Task: estimate the DFT-LDA result for the point defect Bi(Cd) in tetragonal Y₂CdS₄ in #141 (1 in 4).
Answer: substitution energy 1.80 eV

Task: estimate the HSE06@PBE result for α-quartz silicon(IV) oxide in #152.
Answer: calculated band gap 7.67 eV
In the lab, it shows a band gap of 9.0 eV (quartz, approximate).

Task: estimate the DFT (PBE) result for NiAs-type titanium monosulphide(10-10) surface (5.6 Å film).
Answer: work function 3.69 eV

Q: What does PET-OMat-S (machine-learned potential) give for Cd5SSe4 in Imm2?
A: The shear modulus (Hill average) is 15.59 GPa, the Young's modulus (Hill average) is 42.02 GPa, the Poisson's ratio (Hill average) is 0.348, the longitudinal speed of sound in a polycrystal is 3.586 km/s, the transverse speed of sound in a polycrystal is 1.733 km/s and the elastic Debye temperature is 188.5 K.

Task: estimate the DFT (PBEsol) result for hexagonal molybdenum mononitride in #194.
Answer: density of states within about 0.4 eV of the Fermi level 0.403 states/eV per atom

Task: estimate the mBJ result for the point defect Hᵢ× in rock salt magnesium monoxide (54-atom cell).
Answer: net spin moment of the cell 1 μB and largest spin moment on one atom 0.402 μB

Task: estimate the PBEsol+D3(BJ) result for hexagonal InGaAlAs₃ in #186 (remark: doubtful: it includes the strain energy of another functional's geometry).
Answer: formation energy -0.21 eV/atom

Task: estimate the DFT (PBEsol) result for GaBNSb in R3m.
Answer: volume 15.0 Å³/atom

Task: estimate the DFT (PBEsol) result for the (11-20) surface of Cu2SnBi in P-6m2 (6.4 Å film) (remark: doubtful).
Answer: density of states within about 0.2 eV of the Fermi level 0.456 states/eV per atom

Q: What does rigid-ion Morse (force field) give for trigonal ScCu₂AlO₄(11-20) surface in #164 (7.5 Å film)?
A: The surface energy is 1.09 J/m2.

Task: estimate the r2SCAN meta-GGA result for Heusler Co₂MnSi.
Answer: magnetic moment 1.25 μB/atom
In experiments on it, the saturation moment per atom is 1.2 μB (L21, polycrystal, bulk sample).

Q: What does DFT (PBEsol) give for a (111) film of CeAl3 (about 10 Å thick, with La for the outermost Ce)?
A: The mean distance to the nearest neighbour is 2.869 Å, the height between the outermost atoms is 7.911 Å and the distance from a replaced site to the nearest atom of the rest of the film is 3.071 Å.